DFT results

According to GGA-PBEsol, the (010) face of ordered NiGe0.5Si0.5 (P2_1/m) (film thickness 5.1 Å) (remark: doubtful: it includes the strain energy of another functional's geometry) has a surface energy of 1.79 J/m2.
According to GGA-PBE, the (10-10) face of In3Ni2 (P-3m1) (film thickness 11.3 Å) (remark: doubtful: it includes the strain energy of another functional's geometry) has a surface energy of 1.19 J/m2.